Calculated properties

1. Hf₂Sc₄CuAu (Pmmm, #47), 2 + 2 superlattice: DFT (r2SCAN) mean bond length at the Au site for 12-fold coordination 3.014 angstrom